DFT results

Ni substituting for Rh in intermetallic LiZrRhSn in F-43m, cubic (1 out of 8) was studied in r2SCAN meta-GGA, where its total magnetization of the cell equals 1 μB and its highest spin moment of any atom equals 0.152 μB.

Within evGW0@r2SCAN, Ru substituting for Si in Si2N2O in Cmc2_1, orthorhombic (12.5% Ru doping) is found to have a calculated largest spacing between adjacent energy levels near the Fermi level of 3.295 eV and a calculated E_gap (HOMO-LUMO) of 3.295 eV.

the (010) intermetallic Rh5Cu surface in C2/m, monoclinic (3.8 Å thick film) was studied in HISS, where its work function equals 5.07 eV.

Within DFT-LDA, a slab model of the (110) surface of intermetallic CoPt5 (~8 Å thick ({100} of the parent cubic lattice), outermost Co replaced by Fe) is found to have a net magnetization of 0.53 μB/atom.

the (001) intermetallic Nb2W8Mo surface in C2/m, monoclinic (6.8 Å thick film) was studied in GGA-PBEsol, where its surface energy equals 3.83 J/m^2.

magnesium titanium oxide (MgTiO3) in P-1, triclinic was studied in rigid-ion Morse (force field), where its lowest zone-center optical phonon frequency (negative if imaginary) equals 131.5 cm-1.

intermetallic Ru2PtAl3 in Cmmm, orthorhombic was studied in r2SCAN meta-GGA, where its lattice parameter along the a axis equals 4.188 Å, its unit-cell parameter b equals 12.60 Å, its c-axis length equals 3.064 Å, its density ρ equals 9.822 g/cm³, its nearest-neighbor distance averaged over all atoms equals 2.570 Å and its separation of the closest pair of atoms equals 2.558 Å.

Within HSE06 hybrid DFT, InGa6P3As4 in Cm, monoclinic is found to have a calculated largest spacing between adjacent energy levels near the Fermi level of 1.470 eV and a calculated E_gap (HOMO-LUMO) of 1.470 eV.